Computed values

| Crystal | Symmetry | System | Method | Result | experimental value |
|---|---|---|---|---|---|
| rhombohedral K₄ZnBi₂ | R-3m | - | PBE | density 3.28 g/cm3; energy relative to the most stable decomposition products -32 meV per atom; E_coh per atom 1.75 eV atom⁻¹ | - |
| monoclinic LiCr₂F₆ | C2/c | - | r2SCAN | density 3.77 g/cm3; E_coh per atom 4.53 eV atom⁻¹ | - |
| cubic LiScPtZn | F-43m | - | r2SCAN | density 8.26 g/cm3; energy relative to the most stable decomposition products 34 meV per atom; E_coh per atom 3.92 eV atom⁻¹; total DOS at the Fermi energy 0.89 per eV per atom | - |
| cubic YMgCo₄ | F-43m | - | r2SCAN | density 6.70 g/cm3; energy relative to the most stable decomposition products 15 meV per atom; E_coh per atom 4.19 eV atom⁻¹; total DOS at the Fermi energy 1.08 per eV per atom | - |
| LiClO4 | F-43m | - | PBE | density 1.77 g/cm3; E_coh per atom 2.92 eV atom⁻¹ | LiClO4 (Pnma): density 2.43 g/cm³ (298 K) |
| AgFeS2 | I-42d | - | r²SCAN+rVV10 | density 4.63 g/cm3; energy relative to the most stable decomposition products 7 meV per atom; E_coh per atom 3.98 eV atom⁻¹ | density 4.53 g/cm³ (chalcopyrite) |
| trigonal LiCo(CO₃)₂ | P-31c | without spin polarization | r2SCAN | density 3.55 g/cm3; E_coh per atom 5.41 eV atom⁻¹ | - |
| monoclinic Li₄Sr₃Ti₂N₆ | C2/m | - | r2SCAN | density 3.85 g/cm3; E_coh per atom 4.47 eV atom⁻¹ | - |
| FeRhPtGa | I-4m2 | - | r2SCAN | density 12.69 g/cm3; energy relative to the most stable decomposition products 9 meV per atom; E_coh per atom 5.18 eV atom⁻¹; total DOS at the Fermi energy 0.23 per eV per atom | - |
| tetragonal MnAuSb | I-4m2 | - | r2SCAN | density 9.27 g/cm3; energy relative to the most stable decomposition products 195 meV per atom; E_coh per atom 3.10 eV atom⁻¹; total DOS at the Fermi energy 0.10 per eV per atom | - |
| GdFeO3-type YTiO₃ | - | - | r²SCAN+rVV10 | density 5.38 g/cm3; energy relative to the most stable decomposition products 10 meV per atom; E_coh per atom 7.16 eV atom⁻¹ | - |
| cubic Cs₂AgScI₆ | Fm-3m | - | r2SCAN | density 4.70 g/cm3; energy relative to the most stable decomposition products 28 meV per atom; E_coh per atom 2.95 eV atom⁻¹ | - |
| orthorhombic molybdenum boron carbide | Cmcm | - | r2SCAN | density 8.63 g/cm3; energy relative to the most stable decomposition products 63 meV per atom; E_coh per atom 6.55 eV atom⁻¹; total DOS at the Fermi energy 0.36 per eV per atom | density 8.74 g/cm³ (from unit cell) |
| LiLa2SbO6 | P21/c | - | PBE | density 6.27 g/cm3; energy relative to the most stable decomposition products 4 meV per atom; E_coh per atom 5.75 eV atom⁻¹ | - |
| orthorhombic Li₂AuTaTe₄ | I222 | - | r²SCAN+rVV10 | density 6.47 g/cm3; energy relative to the most stable decomposition products 65 meV per atom; E_coh per atom 3.73 eV atom⁻¹ | - |
| monoclinic NiZrS₂ | C2/m | - | r2SCAN | density 5.22 g/cm3; energy relative to the most stable decomposition products 11 meV per atom; E_coh per atom 5.42 eV atom⁻¹; total DOS at the Fermi energy 0.07 per eV per atom | - |
| NaBO2 | P21/c | - | r2SCAN | density 2.48 g/cm3; energy relative to the most stable decomposition products 35 meV per atom; E_coh per atom 5.64 eV atom⁻¹ | NaBO2 (phase not stated): density 2.46 g/cm³ (298 K, hexagonal crystals) |
| brownmillerite Sr₂MnGaO₅ | - | - | r²SCAN+U | density 5.25 g/cm3 | - |
| orthorhombic ZrFeP | Pnma | - | PBE | density 7.05 g/cm3; energy relative to the most stable decomposition products -119 meV per atom; E_coh per atom 5.95 eV atom⁻¹; total DOS at the Fermi energy 0.82 per eV per atom | - |
| trigonal beryllium tungstate | P3₁21 | - | r2SCAN | density 4.88 g/cm3; energy relative to the most stable decomposition products 41 meV per atom; E_coh per atom 6.35 eV atom⁻¹ | - |
| monoclinic CoSiSe | P2₁/c | - | r2SCAN | density 6.21 g/cm3; energy relative to the most stable decomposition products 216 meV per atom; E_coh per atom 4.22 eV atom⁻¹ | - |
| rhombohedral Cs₂Cu₃Si₃P₆ | R32 | - | r2SCAN | density 4.24 g/cm3; E_coh per atom 3.68 eV atom⁻¹; total DOS at the Fermi energy 0.29 per eV per atom | - |
| monoclinic trisilver phosphate | C2 | - | r2SCAN | density 6.39 g/cm3; E_coh per atom 4.12 eV atom⁻¹ | Ag3PO4 (cubic, P-43n): density 6.37 g/cm³ (298 K) |
| monoclinic LaYAl₂ | P2₁/m | - | r2SCAN | density 4.24 g/cm3; energy relative to the most stable decomposition products 58 meV per atom; E_coh per atom 4.22 eV atom⁻¹; total DOS at the Fermi energy 0.74 per eV per atom | - |
| monoclinic Ag₂RuSbO₆ | C2 | - | r2SCAN | density 6.51 g/cm3; E_coh per atom 4.12 eV atom⁻¹ | - |
| hexagonal Zr₅Pt₃O | P6₃/mcm | - | r2SCAN | density 11.18 g/cm3; energy relative to the most stable decomposition products 1 meV per atom; E_coh per atom 6.84 eV atom⁻¹; total DOS at the Fermi energy 0.73 per eV per atom | - |
| cubic BaF2 | Fm-3m | - | r2SCAN | density 4.90 g/cm3; energy relative to the most stable decomposition products -848 meV per atom; E_coh per atom 5.45 eV atom⁻¹ | density 4.886 g/cm³ (fluorite, 298 K, X-ray density), cohesive energy 366.7 kcal/mol, or 5.301 eV per atom |
| CrNiB | Pnma | - | r2SCAN | density 7.15 g/cm3; energy relative to the most stable decomposition products 0 meV per atom; E_coh per atom 5.07 eV atom⁻¹; total DOS at the Fermi energy 0.16 per eV per atom | - |
| orthorhombic TmIrGe₂ | Immm | - | r2SCAN | density 11.35 g/cm3; energy relative to the most stable decomposition products -15 meV per atom; total DOS at the Fermi energy 0.31 per eV per atom | - |
| hexagonal Gd₂CuSb₂ | P6₃/mmc | - | r2SCAN | density 8.10 g/cm3; energy relative to the most stable decomposition products 64 meV per atom; E_coh per atom 4.42 eV atom⁻¹; total DOS at the Fermi energy 0.40 per eV per atom | - |
| orthorhombic thallium monosulfide | Pna2₁ | - | r2SCAN | density 6.69 g/cm3; energy relative to the most stable decomposition products 46 meV per atom; E_coh per atom 2.81 eV atom⁻¹ | TlS (tetragonal, I4/mcm): density 7.62 g/cm³ |
| monoclinic strontium metavanadate | Cc | without spin polarization | r2SCAN | density 3.99 g/cm3; E_coh per atom 5.90 eV atom⁻¹ | - |